First-principles data

We ran r2SCAN+rVV10 with HSE06 band edges on tetragonal PdS(001)/cubic BaSnO<sub>3</sub>(100) and found that its valence band step from BaSnO<sub>3</sub> to PdS is 1.27 eV and its conduction band step from BaSnO<sub>3</sub> to PdS is -0.432 eV.

When Fm-3m Ni(111) on Fm-3m ZrO2(111) is calculated with r2SCAN+rVV10 (remark: this method failed a lab check: work of separation), the work of interfacial separation is 1.28 J m⁻².

We ran r2SCAN+rVV10 with HSE06 band edges on orthorhombic MgTe<sub>2</sub>O<sub>5</sub>(001)/cubic PbS(110) and found that its valence band step from PbS to MgTe<sub>2</sub>O<sub>5</sub> is -0.910 eV and its conduction band step from PbS to MgTe<sub>2</sub>O<sub>5</sub> is 1.92 eV.

When cubic SrTe(100)/cubic GaAs(110) is calculated with r2SCAN+rVV10, the work of interfacial separation is 0.303 J m⁻², the shortest interatomic distance across the interface is 2.79 Å and the dipole potential step across the interface is -0.725 eV.

We ran r2SCAN+rVV10 with HSE06 band edges on the LaAlO<sub>3</sub>(10−10) (rhombohedral perovskite structure)/TiAl(101) interface and found that its Schottky barrier height for electrons is 1.31 eV.

When trigonal Sm<sub>2</sub>O<sub>2</sub>S(01-11)/cubic SrTiO<sub>3</sub>(100) is calculated with r2SCAN+rVV10, the work of interfacial separation is 1.65 J m⁻², the shortest interatomic distance across the interface is 1.96 Å and the dipole potential step across the interface is -0.546 eV.

We ran r2SCAN+rVV10 on cubic C(111)/cubic InP(111)A, fit 4 and found that its shortest interatomic distance across the interface is 1.88 Å and its dipole potential step across the interface is -0.445 eV.

When BaSnS<sub>3</sub> [P2<sub>1</sub>/c, monoclinic] is calculated with HSE06 with spin-orbit coupling where it matters, over all directions, the m<sub>e</sub>* is 0.91 m_e.

We ran DFT-r2SCAN on AlGaSb<sub>2</sub>(001) with a K overlayer and found that its γ<sub>int</sub> is -0.584 J m⁻².

We ran r2SCAN with hybrid band edges on a B<sub>2</sub>Si<sub>2</sub>O<sub>7</sub> gate dielectric on GaN (remark: a learned potential made the glass) and found that its VBO (barrier for holes) is 3.14 eV.

We ran HSE06 + spin-orbit coupling on the CdSe/InAs heterojunction, coherently strained to (110)-oriented InAs (remark: this method failed a lab check: barrier for electrons) and found that its conduction band step from CdSe to InAs is -0.281 eV.

We ran r2SCAN+rVV10 with HSE06 band edges on xenotime TbPO<sub>4</sub>(100)/rhombohedral InSe(0001) (remark: 4f levels left out) and found that its valence band step from InSe to TbPO<sub>4</sub> is -3.12 eV and its conduction band step from InSe to TbPO<sub>4</sub> is 3.66 eV.

When tetragonal TaO<sub>2</sub>(100)/trigonal BaMg<sub>2</sub>P<sub>2</sub>(0001) is calculated with r2SCAN+rVV10, the shortest interatomic distance across the interface is 1.97 Å and the dipole potential step across the interface is 0.587 eV.

When a vertical ZrSe<sub>2</sub>/GaTe heterostructure of monolayers is calculated with r2SCAN+rVV10, the interlayer binding energy is 12.9 meV Å⁻², the van der Waals gap is 3.62 Å and the interlayer dipole step is 0.142 eV.

When an AuLu gate on SiO<sub>2</sub> is calculated with r2SCAN with HSE06 band edges (remark: a learned potential made the glass; doubtful), the Schottky barrier height for holes is 5.60 eV.

When monoclinic As<sub>2</sub>Se<sub>3</sub>(010)/cubic Mg<sub>3</sub>NF<sub>3</sub>(100) is calculated with r2SCAN+rVV10 with HSE06 band edges, the valence band step from Mg<sub>3</sub>NF<sub>3</sub> to As<sub>2</sub>Se<sub>3</sub> is 0.812 eV and the conduction band step from Mg<sub>3</sub>NF<sub>3</sub> to As<sub>2</sub>Se<sub>3</sub> is -2.71 eV.

We ran r2SCAN+rVV10 on AgMg(110) on Ti-ended Ti2AlC(0001) (211 MAX structure) and found that its work of separation (WoS) is 3.05 J m⁻², its work of adhesion (lesser of the work of separation and twice the metal surface energy) is 2.18 J m⁻², its contact angle θ is 0 deg and its interlayer distance at the interface is 2.50 Å.

When AlAs0.1875P0.1875Sb0.625/In0.3125Al0.6875As on InP(110) is calculated with HSE06 + spin-orbit coupling, the conduction band step from AlAs<sub>0.1875</sub>P<sub>0.1875</sub>Sb<sub>0.625</sub> to In<sub>0.3125</sub>Al<sub>0.6875</sub>As is -0.0759 eV, the valence band step from In<sub>0.3125</sub>Al<sub>0.6875</sub>As to AlAs<sub>0.1875</sub>P<sub>0.1875</sub>Sb<sub>0.625</sub> is 0.382 eV, the theoretical energy gap of AlAs<sub>0.1875</sub>P<sub>0.1875</sub>Sb<sub>0.625</sub> is 1.33 eV and the theoretical energy gap of In<sub>0.3125</sub>Al<sub>0.6875</sub>As is 1.63 eV.

We ran r2SCAN+rVV10 on α-CdP<sub>2</sub>(100)/hexagonal ZnO(10-10), fit 2 and found that its work of interfacial separation is 1.23 J m⁻², its shortest interatomic distance across the interface is 2.21 Å and its dipole potential step across the interface is -0.270 eV.

We ran r2SCAN+rVV10 on tetragonal HgCdTe<sub>2</sub>(100) [zincblende (110)]/monazite NdPO<sub>4</sub>(001) and found that its work of interfacial separation is 0.546 J m⁻², its shortest interatomic distance across the interface is 2.35 Å and its dipole potential step across the interface is 0.153 eV.

When orthorhombic KCuO<sub>2</sub>(010)/tetragonal CuGaSe<sub>2</sub>(101), fit 2 is calculated with r2SCAN+rVV10, the work of interfacial separation is 0.156 J m⁻², the shortest interatomic distance across the interface is 3.29 Å and the dipole potential step across the interface is -0.924 eV.

When rhombohedral KPrS<sub>2</sub>(10-14)/cubic Si(110), fit 2 is calculated with r2SCAN+rVV10 with HSE06 band edges (remark: 4f levels left out), the valence band step from Si to KPrS<sub>2</sub> is -1.89 eV and the conduction band step from Si to KPrS<sub>2</sub> is 0.0696 eV.

When La8RhGe5 [I-4] is calculated with DFT-r2SCAN (remark: the magnetic order is undecided), the net spin moment is 0.04 μB/atom.

When hexagonal WSe<sub>2</sub>(0001)/hexagonal MgTe(10-10) is calculated with r2SCAN+rVV10, the work of interfacial separation is 0.206 J m⁻², the shortest interatomic distance across the interface is 3.29 Å and the dipole potential step across the interface is -0.547 eV.